DFT results

crystal & case & method & distance between the center of mass and the sheet midplane [Å] & lateral COM distance from the defect centre [Å] & acute angle between the molecule's axis and the sheet's normal [deg] & net Bader charge on the molecule [e] & closest H···H contact between the molecule and the sheet [Å] & nearest H–C distance (H in the molecule, C in the sheet) [Å] \\
\hline
one H2 molecule on free-standing graphene with a divacancy whose 4 rim atoms each carry one H & in its physisorption well & r2SCAN+rVV10 & 2.51 & 1.63 & 90 & 0.00 & 2.67 & 3.18 \\